Simulation summary

[G0W0 with the Bethe-Salpeter equation (from r2SCAN)] PKU-5 (Al4B6O15): energy of the lowest direct exciton by G0W0 and the Bethe-Salpeter equation = 8.09 eV, calculated binding energy of the exciton that the optical gap counts = 1.49 eV
[G0W0 with the Bethe-Salpeter equation (from r2SCAN)] triclinic KSnS3 [#2]: energy of the lowest direct exciton by G0W0 and the Bethe-Salpeter equation = 2.38 eV, binding energy of the lowest singlet exciton on G0W0's levels = 0.592 eV
[G0W0 with the Wannier-Mott model (from r2SCAN)] orthorhombic MgCd3Te4 [#38]: energy of the lowest direct exciton by G0W0 and the Bethe-Salpeter equation = 2.10 eV
[G0W0 with the Wannier-Mott model (from r2SCAN)] trigonal NaGeSbTe3 [#156] (remark: with the binding by the Wannier-Mott model): energy of the lowest direct exciton by G0W0 and the Bethe-Salpeter equation = 1.41 eV
[G0W0 with the Wannier-Mott model (from r2SCAN)] tetragonal RbInTe2 [#140] (remark: with the binding by the Wannier-Mott model): energy of the lowest direct exciton by G0W0 and the Bethe-Salpeter equation = 2.53 eV
[G0W0 with the Bethe-Salpeter equation (from r2SCAN)] tetragonal TaNbO4 [#80]: energy of the lowest direct exciton by G0W0 and the Bethe-Salpeter equation = 1.03 eV, calculated binding energy of the exciton that the optical gap counts = 0.13 eV
[G0W0 with the Bethe-Salpeter equation (from r2SCAN)] Ba3Sr2Cl10 [R-3m]: energy of the lowest direct exciton by G0W0 and the Bethe-Salpeter equation = 7.55 eV, calculated binding energy of the exciton that the optical gap counts = 0.83 eV
[G0W0 with the Bethe-Salpeter equation (from r2SCAN)] trigonal ZrGe2O6 [#162]: energy of the lowest direct exciton by G0W0 and the Bethe-Salpeter equation = 5.38 eV, calculated binding energy of the exciton that the optical gap counts = 0.73 eV
[G0W0 with the Bethe-Salpeter equation (from r2SCAN)] orthorhombic Rb7NbAs4 [#31]: energy of the lowest direct exciton by G0W0 and the Bethe-Salpeter equation = 1.61 eV, calculated binding energy of the exciton that the optical gap counts = 0.47 eV